Simulation summary

According to HSEsol, Y2RuPdZn (Imm2) has a theoretical E_g of 0.00 eV.

According to DFT-PBEsol, fergusonite lutetium tantalate (C2/c, monoclinic) (-0.5% strain applied along the [001] axis) has a theoretical E_g of 3.99 eV.